Q: What does GGA-PBEsol give for the (110) facet of Mn3Fe3Ni4 intermetallic (P4/mmm) (t_film = 6.9 Å)?
A: The mean distance to the nearest neighbour is 2.416 Å, the distance between the film's outermost nuclei is 6.035 Å and the shortest distance between two atoms is 2.298 Å.

Task: estimate the r²SCAN result for the (100) facet of B5As3Sb2 (C2) (t_film = 3.9 Å).
Answer: mean distance to the nearest neighbour 1.966 Å, distance between the film's outermost nuclei 3.623 Å and shortest distance between two atoms 1.550 Å

Q: What does HSE give for the (110) facet of Pb3SnSe4 (lead tin selenide) (P4/mmm) (t_film = 15.1 Å)?
A: The mean distance to the nearest neighbour is 2.922 Å, the distance between the film's outermost nuclei is 12.21 Å and the shortest distance between two atoms is 2.808 Å.

Task: estimate the r²SCAN result for the (10-11) facet of Cu7Al6 intermetallic (R-3m) (t_film = 12.4 Å).
Answer: mean distance to the nearest neighbour 2.478 Å, distance between the film's outermost nuclei 11.67 Å and shortest distance between two atoms 2.363 Å

Task: estimate the r²SCAN result for the (010) facet of Ru5Rh intermetallic (Cm) (t_film = 8.1 Å).
Answer: mean distance to the nearest neighbour 2.560 Å, distance between the film's outermost nuclei 6.596 Å and shortest distance between two atoms 2.518 Å

Q: What does r2SCAN+D3(BJ) give for a sheet of Ge3AsP2 (C2/m) (1 monolayer)?
A: The mean distance to the nearest neighbour is 2.351 Å, the height between the outermost atoms is 4.825 Å, the lattice constant a is 3.657 Å and the lattice constant b is 21.41 Å.

Q: What does r²SCAN give for the (0001) facet of ScAl2Si2 (scandium aluminum silicide) (P-3m1) (t_film = 6.2 Å)?
A: The mean distance to the nearest neighbour is 2.516 Å, the distance between the film's outermost nuclei is 4.244 Å and the shortest distance between two atoms is 2.409 Å.

Task: estimate the GGA-PBEsol result for the (110) facet of La2Ni intermetallic (C2/m) (t_film = 7.0 Å) (remark: doubtful: the cells may differ in a second way, such as a distortion that only some of them made, so their differences needn't come from the stated change).
Answer: mean distance to the nearest neighbour 2.595 Å, distance between the film's outermost nuclei 5.424 Å and shortest distance between two atoms 2.441 Å

Task: estimate the r²SCAN result for the (100) surface of Ta2Ge (Pnma) (13.6 Å film).
Answer: mean distance to the nearest neighbour 2.608 Å, distance between the film's outermost nuclei 12.29 Å and shortest distance between two atoms 2.521 Å

Q: What does r²SCAN give for the (001) facet of ullmannite-type IrBiTe (t_film = 16.3 Å)?
A: The mean distance to the nearest neighbour is 2.656 Å, the distance between the film's outermost nuclei is 14.85 Å and the shortest distance between two atoms is 2.520 Å.

Task: estimate the r²SCAN result for the (001) facet of rock-salt CdO (t_film = 16.5 Å).
Answer: mean distance to the nearest neighbour 2.358 Å, distance between the film's outermost nuclei 14.19 Å and shortest distance between two atoms 2.350 Å

Q: What does r²SCAN give for a sheet of W2SnTeS3Se2?
A: The mean distance to the nearest neighbour is 2.497 Å, the height between the outermost atoms is 3.802 Å, the lattice constant a is 3.321 Å, the lattice constant b is 19.02 Å, the mean distance from S to its 3 nearest neighbours is 2.491 Å and the mean distance from Te to its 3 nearest neighbours is 3.032 Å.

Task: estimate the r²SCAN result for the (100) facet of Sc5SiTe4 (I4/m) (t_film = 13.6 Å).
Answer: mean distance to the nearest neighbour 2.743 Å, distance between the film's outermost nuclei 13.40 Å and shortest distance between two atoms 2.604 Å

Q: What does GGA-PBEsol give for the (110) surface of TiMnRuAl (F-43m) (6.3 Å film)?
A: The mean distance to the nearest neighbour is 2.498 Å, the distance between the film's outermost nuclei is 4.378 Å and the shortest distance between two atoms is 2.417 Å.

Task: estimate the GGA-PBEsol result for a (100) film of CsAgBr2 (cesium silver bromide) (t ≈ 10 Å, outermost Ag atoms replaced with Au).
Answer: mean distance to the nearest neighbour 2.778 Å and height between the outermost atoms 8.683 Å

Q: What does r²SCAN give for the (100) facet of TiBi2 intermetallic (Fddd) (t_film = 8.6 Å)?
A: The mean distance to the nearest neighbour is 2.876 Å, the distance between the film's outermost nuclei is 7.623 Å and the shortest distance between two atoms is 2.782 Å.

Q: What does r²SCAN give for the (010) surface of HfZr2Rh2NiAl3 (Amm2) (12.1 Å film)?
A: The mean distance to the nearest neighbour is 2.578 Å, the distance between the film's outermost nuclei is 10.58 Å and the shortest distance between two atoms is 2.453 Å.

Task: estimate the GGA-PBEsol result for the (110) facet of La2CoPtGe4 (lanthanum cobalt platinum germanide) (Amm2) (t_film = 6.1 Å).
Answer: mean distance to the nearest neighbour 2.515 Å, distance between the film's outermost nuclei 5.162 Å and shortest distance between two atoms 2.250 Å

Q: What does r²SCAN give for the (101) facet of Ba2Sr2Zn intermetallic (I4/mmm) (t_film = 12.1 Å)?
A: The mean distance to the nearest neighbour is 3.538 Å, the distance between the film's outermost nuclei is 11.86 Å and the shortest distance between two atoms is 3.240 Å.

Q: What does r²SCAN give for the (110) surface of ScIrCoSn (F-43m) (4.4 Å film)?
A: The mean distance to the nearest neighbour is 2.556 Å, the distance between the film's outermost nuclei is 2.530 Å and the shortest distance between two atoms is 2.502 Å.

Q: What does HSE give for the (11-20) facet of CsIBr2 (R-3m) (t_film = 9.6 Å)?
A: The mean distance to the nearest neighbour is 2.967 Å, the distance between the film's outermost nuclei is 7.024 Å and the shortest distance between two atoms is 2.698 Å.

Task: estimate the r2SCAN+rVV10 result for a sheet of PbSnSSe (Pm) (2 layers).
Answer: mean distance to the nearest neighbour 2.710 Å, height between the outermost atoms 20.38 Å and mean spacing of the layers 11.63 Å

Task: estimate the r²SCAN result for the (001) facet of Y2Pt intermetallic (Pnma) (t_film = 17.4 Å).
Answer: mean distance to the nearest neighbour 2.795 Å, distance between the film's outermost nuclei 16.14 Å and shortest distance between two atoms 2.680 Å

Q: What does r²SCAN give for the (001) surface of Ti4In2C (I41/amd) (19.1 Å film)?
A: The mean distance to the nearest neighbour is 2.338 Å, the distance between the film's outermost nuclei is 17.20 Å and the shortest distance between two atoms is 2.057 Å.

Task: estimate the r²SCAN result for the (100) facet of AuSnSb2 (gold tin antimonide) (Cmmm) (t_film = 5.9 Å).
Answer: mean distance to the nearest neighbour 2.766 Å, distance between the film's outermost nuclei 2.825 Å and shortest distance between two atoms 2.736 Å

Task: estimate the HSE result for the (11-20) facet of LiBaBi intermetallic (P63/mmc) (t_film = 5.0 Å).
Answer: mean distance to the nearest neighbour 2.963 Å, distance between the film's outermost nuclei 2.696 Å and shortest distance between two atoms 2.696 Å

Q: What does r²SCAN give for the (110) surface of Pd8Al2Sb (C2/m) (11.6 Å film)?
A: The mean distance to the nearest neighbour is 2.510 Å, the distance between the film's outermost nuclei is 11.17 Å and the shortest distance between two atoms is 2.433 Å.

Task: estimate the GGA-PBEsol result for the (110) facet of MoMnFeAl intermetallic (F-43m) (t_film = 8.2 Å).
Answer: mean distance to the nearest neighbour 2.457 Å, distance between the film's outermost nuclei 6.520 Å and shortest distance between two atoms 2.414 Å

Task: estimate the r²SCAN result for the (10-11) facet of V4Pt intermetallic (R-3m) (t_film = 3.5 Å).
Answer: mean distance to the nearest neighbour 2.122 Å, distance between the film's outermost nuclei 2.240 Å and shortest distance between two atoms 2.017 Å

Task: estimate the r²SCAN result for the (11-20) surface of SnSi3C (R3m) (5.5 Å film).
Answer: mean distance to the nearest neighbour 2.086 Å, distance between the film's outermost nuclei 4.934 Å and shortest distance between two atoms 1.534 Å

Q: What does r²SCAN give for the (10-10) facet of wurtzite CdTe (t_film = 4.0 Å)?
A: The mean distance to the nearest neighbour is 2.771 Å, the distance between the film's outermost nuclei is 2.052 Å and the shortest distance between two atoms is 2.771 Å.

Q: What does r²SCAN give for the (110) facet of Ti2NbZn3 intermetallic (P4/mmm) (t_film = 6.0 Å)?
A: The mean distance to the nearest neighbour is 2.716 Å, the distance between the film's outermost nuclei is 4.021 Å and the shortest distance between two atoms is 2.696 Å.